Computed values

Task: estimate the GGA-PBEsol result for the band of the bend of SiH bonded to three Si (the higher in wavenumber of 2 such; one mode per cell) at the reacting site after the step Si2H6(g) → SiH3* + SiH3* (at two bonded surface atoms (bare Si and bare Ge)) on otherwise H-covered Si(110) (1.3 nm² cell) (remark: the product may have lower forms).
Answer: ν̃_harm 608 cm⁻¹

Task: estimate the r2SCAN+rVV10 result for the band of the Si-O stretch of OH bonded to Si (mixed with the motion of the slab's own bonds; 4 modes per cell) at the reacting site after the step O-HfCl3* + glycol → O-HfCl2(OCH2CH2OH)* + HCl (earlier: HfCl4 binds at O-H and loses Cl as HCl) on α-cristobalite SiO2(101) surface with 4.9 single silanol groups per nm² (cell area 1.6 nm²) (remark: such values missed their lab check in r2SCAN+rVV10; the product may have lower forms).
Answer: harmonic vibrational frequency (intensity-weighted average) 969 cm⁻¹ and ν̃_harm with H replaced by ²H 952 cm⁻¹

Task: estimate the rev-vdW-DF2 result for the band of the rock of CH3 bonded to N (the 3rd highest in wavenumber of 3 such; 5 modes per cell) at the reacting site after the step Ti(NMe2)4 → Ti(NMe2)3* + NMe2* on bare Ir(111) (1.0 nm² cell) (remark: such values missed their lab check in r2SCAN+rVV10; the product may have lower forms).
Answer: harmonic vibrational frequency (intensity-weighted average) 1041 cm⁻¹

Q: What does r2SCAN+rVV10 give for the band of the bend of OH bonded to two Hf (the lower in wavenumber of 2 such; one mode per cell) at the reacting site before the step O-H* + GaEt3 → O-GaEt2* + C2H6 on hydroxylated m-HfO2(-111) (2.3 terminal OH and 2.3 μ-OH per nm²) (cell area 1.3 nm²) (remark: such values missed their lab check in r2SCAN+rVV10)?
A: The ν̃_harm is 943 cm⁻¹ and the ν̃_harm with H replaced by ²H is 686 cm⁻¹.

Task: estimate the rev-vdW-DF2 result for the band of the antisymmetric C-H stretch of CH3 bonded to three Ru (2 modes per cell) at the reacting site after the step NMe2* → NMe* + CH3* (earlier: NMe2 is adsorbed alone) on clean (0001) surface of ruthenium (cell area 1.0 nm²) (remark: such values missed their lab check in r2SCAN+rVV10; the product may have lower forms).
Answer: harmonic vibrational frequency (intensity-weighted average) 2755 cm⁻¹

Q: What does GGA-PBEsol give for the band of the antisymmetric C-H stretch of CH3 bonded to C (2 modes per cell) at the reacting site after the step N-H* + Ru(EtCp)(dmpd) → N-Ru(EtCp)* + Hdmpd (dmpd = 2,4-dimethylpentadienyl) on β-Si3N4(0001) with 6.0 NH2 and 6.0 NH per nm² (1.5 nm² cell) (remark: such values missed their lab check in r2SCAN+rVV10; the product may have lower forms)?
A: The harmonic vibrational frequency (intensity-weighted average) is 3025 cm⁻¹.

Q: What does r2SCAN+rVV10 give for the band of the Hf-Cl stretch of Cl bonded to Hf (2 modes per cell) at the reacting site after the step O-H* + HfCl4 → O-HfCl3* + HCl on AlN(10-10), with one OH on each top Al and one H on each top N (0.9 nm² cell) (remark: the product may have lower forms; less sure, as it couples to atoms that were held)?
A: The harmonic vibrational frequency (intensity-weighted average) is 335 cm⁻¹ and the ν̃_harm with H replaced by ²H is 341 cm⁻¹.

Q: What does RPBE at r2SCAN's lattice give for a pair made of substitutional Si on the Zr site and the F interstitial in monoclinic zirconium dioxide (P2_1/c, No. 14) (charge -1, C1 symmetry, local vibrational mode: the highest of 4, shared by the defect's Si and F) (remark: its lab check passed, but had no case like this)?
A: The ν_harm is 1042 cm⁻¹.

Task: estimate the r2SCAN+rVV10 result for the band of the rock of CH3 bonded to Sn (the higher in wavenumber of 2 such; 2 modes per cell) at the reacting site after the step O-SnMe3* + H2O → O-SnMe2(OH)* + CH4 (earlier: SnMe4 binds at O-H and loses Me as CH4) on amorphous InGaZnO4 with a surface OH density of 6.9 nm⁻² (cell area 1.2 nm²) (remark: such values missed their lab check in r2SCAN+rVV10; one small patch, and a learned potential made the glass; the product may have lower forms).
Answer: harmonic vibrational frequency (intensity-weighted average) 816 cm⁻¹ and ν̃_harm with H replaced by ²H 619 cm⁻¹

Q: What does PBEsol at r2SCAN's lattice give for a pair made of substitutional N on the O site and substitutional Si on the Y site in cubic yttria (Ia-3, No. 206) (charge 0, C1 symmetry, local vibrational mode: the 3rd highest of 4) (remark: its lab check passed, but had no case like this)?
A: The ν_harm is 669 cm⁻¹.

Task: estimate the GGA-PBEsol result for the band of the Mo-C stretch of CH3 bonded to Mo and Si (mixed with the skeletal bend at Si bonded to three C and three Mo; symmetric Mo-Si stretch of Si bonded to three C and three Mo; one mode per cell) at the reacting site before the step Cl* + SiMe3* → SiMe3Cl (earlier: SiMe3Cl dissociates at its bond to Cl) on clean (110) surface of molybdenum (cell area 1.1 nm²) (remark: such values missed their lab check in r2SCAN+rVV10).
Answer: ν̃_harm 330 cm⁻¹

Q: What does PBEsol at r2SCAN's lattice give for a pair made of substitutional N on the P site and a vacant P site in zinc-blende indium phosphide (F-43m, No. 216) (charge +1, C1 symmetry, local vibrational mode: the 3rd highest of 3) (remark: the structure may be metastable in r2SCAN)?
A: The harmonic wavenumber for a supercell of 64 lattice sites with single-k-point sampling is 379 cm⁻¹.

Q: What does r2SCAN+rVV10 give for the band of the O-H stretch of hydrogen-bonded OH bonded to two Al (the higher in wavenumber of 2 such; one mode per cell) at the reacting site after the step O-H* + SiPh(OMe)3 → O-SiPh(OMe)2* + MeOH on hydroxylated (0001) surface of α-Al2O3 at a bridging OH coverage of 15.3 nm⁻² (cell area 1.4 nm²) (remark: such values missed their lab check in r2SCAN+rVV10; the product may have lower forms)?
A: The ν̃_harm is 3771 cm⁻¹ and the ν̃_harm with H replaced by ²H is 2746 cm⁻¹.

Q: What does r2SCAN+rVV10 give for the band of the antisymmetric deformation of CH3 bonded to Si (6 modes per cell) at the reacting site after the step SiMe3(NMe2) → SiMe3* + NMe2* on clean hexagonal La2O3(0001) (cell area 1.2 nm²) (remark: such values missed their lab check in r2SCAN+rVV10; the product may have lower forms)?
A: The harmonic vibrational frequency (intensity-weighted average) is 1450 cm⁻¹ and the ν̃_harm with H replaced by ²H is 1047 cm⁻¹.

Q: What does PBEsol at r2SCAN's lattice give for a pair made of substitutional P on the N site and substitutional S on the N site in hexagonal gallium nitride (charge +1, C1 symmetry, local vibrational mode: the 3rd highest of 3, mainly a stretch of Ga-P, in a phonon gap) (remark: its lab check passed, but had no case like this)?
A: The ν_harm is 460 cm⁻¹.

Q: What does RPBE at r2SCAN's lattice give for a pair made of substitutional N on the O site and substitutional Si on the Ga site in beta-gallium(III) oxide (charge 0, at a 4-fold site of O and a 4-fold site of Ga, Cs symmetry, local vibrational mode: the 3rd highest of 4) (remark: its lab check passed, but had no case like this; may lie within the host's longitudinal optical band)?
A: The ν_harm is 821 cm⁻¹.